Computed values

Formula  Space group  Functional  Remark  Mean electron mass [m_e]
Al2Si2O7  C2/m  vdW-DF-cx  -  0.41
Al5AsSb4  I-4  r2SCAN  doubtful  0.36
La2S2Se  Immm  PBEsol  -  0.70
Na2BiInS4  P2/m  r2SCAN  -  0.27
CsSiTe3  P-1  LDA  doubtful: it relaxed to a cell whose proportions differ from the given one's by over 8%  0.54
MgCd3S2Te2  Amm2  LDA  -  0.09
SnZnTe2  R3m  r²SCAN+rVV10  doubtful: the gap is so narrow that the bands may be inverted  0.26
Sn2PtSe6  P-31m  rVV10  -  0.09